Within PET-OMat-S (machine-learned potential), Cu1 Mg1 P1 (P-62m) is found to have a lowest optical phonon frequency at Γ (imaginary shown as negative) of 81.05 cm^-1. Within MACE-MPA-0 (machine-learned potential), N1 Sc2 Sn2 Ti2 (I4/mmm) is found to have a lowest optical phonon frequency at Γ (imaginary shown as negative) of 81.82 cm^-1. Within PET-OMAD-S+D3(BJ) (machine-learned potential), Hf2 S8 Sn1 Zr1 (Pm) is found to have a lowest optical phonon frequency at Γ (imaginary shown as negative) of 55.28 cm^-1. Within SevenNet-l3i5+D3(BJ) (machine-learned potential), Sr2TeBr2 (R-3m) is found to have a lowest optical phonon frequency at Γ (imaginary shown as negative) of 48.89 cm^-1. Within GGA-PBEsol, Ag2 Ga9 Mg3 (C2/m) is found to have a lowest optical phonon frequency at Γ (imaginary shown as negative) of 35.43 cm^-1. Cs2 H6 Mn1 Na1 (P-3m1) was studied in MACE-MPA-0 (machine-learned potential), where its lowest optical phonon frequency at Γ (imaginary shown as negative) equals 45.44 cm^-1. Within PET-OMat-S (machine-learned potential), Fe3 Ni2 (Pmna) is found to have a lowest optical phonon frequency at Γ (imaginary shown as negative) of 47.29 cm^-1. Cu1 Pt1 Sc1 (I4mm) was studied in SevenNet-l3i5 (machine-learned potential), where its lowest optical phonon frequency at Γ (imaginary shown as negative) equals 102.6 cm^-1. SrPb2F6 (Immm) was studied in GGA-PBEsol, where its lowest optical phonon frequency at Γ (imaginary shown as negative) equals 54.64 cm^-1. Within GGA-PBEsol, Nb1 Rh3 Ti2 (P4/mmm) is found to have a lowest optical phonon frequency at Γ (imaginary shown as negative) of 86.35 cm^-1. Ga3 Ge2 Pt1 Sr3 (P-62m) was studied in GGA-PBEsol, where its lowest optical phonon frequency at Γ (imaginary shown as negative) equals 71.84 cm^-1. Within GGA-PBEsol, TaW3Mo4 (Immm) is found to have a lowest optical phonon frequency at Γ (imaginary shown as negative) of 89.19 cm^-1.